Within r2SCAN, the (11-26) surface of CaLu2Co9 (R-3m) is found to have a surface energy σ of 1.79 J m-2.
Within r2SCAN, the (210) surface of spinel zinc iron oxide is found to have a surface energy σ of 1.36 J m-2.